DFT results

Formula	Symmetry	System	Functional	Remark	Result
Sb₂SSeTe	-	Sn_Sb center (site 4 of 6) in a sheet, site fraction 1/18	DFT-HSE06	doubtful: the cells may differ in a second way, such as a distortion that only some of them made, so their differences needn't come from the stated change	work function φ 5.18 eV
CsVO₃(010) slab	Pbcm	12.1 Å thick layer	DFT-r2SCAN	-	valence band maximum below the vacuum level 6.19 eV